Calculated properties

orthorhombic CaCl2 [Pnnm] (-1% biaxial strain in the (100) plane) was studied in PBEsol, where its length of lattice vector a equals 6.338 Å, its unit cell dimension b equals 6.338 Å, its c-axis length equals 4.084 Å, its ρ equals 2.247 g/cm³, its average nearest-neighbor distance equals 2.707 Å and its shortest center-to-vertex distance in the Cl coordination polyhedron equals 2.707 Å. In the lab, CaCl2 (Pnnm) shows a = 6.24, c = 4.2 Å (on the paper's own axes). In the lab, unstrained CaCl2 (hydrophilite, Pnnm) shows a density of 2.22 g/cm³ (synthetic). Within r2SCAN, an atomically thin sheet of AsSbSeTe2 is found to have an electron affinity χ of 4.18 eV.